At the vdW-DF2 level, ZrI4 adsorbed on the bare (111) facet of Cu (molecular adsorption, coverage 1.14 nm⁻²) (remark: the same calculation in r2SCAN+rVV10 missed its lab check) shows an E_ads (negative for stable adsorption) of -0.85 eV.
According to r2SCAN+rVV10, SF6 adsorbed on β-Si3N4(0001) with 6.0 F and 6.0 NH per nm² (coverage 0.67 per nm², intact) (remark: not checked against measurements) has an E_ads (negative for stable adsorption) of -0.31 eV.
At the rev-vdW-DF2 level, C2H2/(2×2)-O/Ru(0001) with a quarter monolayer of hcp-site O (molecular adsorption, coverage 0.99 nm⁻²) (remark: not checked against measurements) shows an E_ads (negative for stable adsorption) of -2.62 eV.
According to optB88-vdW//rev-vdW-DF2, AlH(CH3)2 adsorbed on Al/Sc-terminated Al3Sc(111) precovered with 16.4 Al per nm² (1.16 nm² cell) (remark: the same calculation in rev-vdW-DF2 missed its lab check on clean surfaces; the surface itself rearranges; the layer rearranges into a lower form than its reference; an adsorbed state may be short-lived) has an adsorption energy (negative values indicate binding) of -1.63 eV and a weakening of adsorption relative to the clean surface (positive if weaker) of -0.04 eV.